Simulation summary

[AM05] BaPb₂Te₃ in P-3m1, no. 164 (remark: without LO-TO splitting): maximum zone-center phonon frequency (no LO-TO splitting) = 118 cm⁻¹
[PET-OMat-S (machine-learned potential)] ZrPd₂Au in I4/mmm, no. 139: softest optical mode frequency at q = 0 (negative if unstable) = 114.2 cm⁻¹